DFT results

CF<sub>4</sub> (I-43m) by the Bethe-Salpeter equation for an X-ray absorption spectrum (on r2SCAN's bands) => cross-section at the first peak of the C K edge by the Bethe-Salpeter equation 35.8 Mb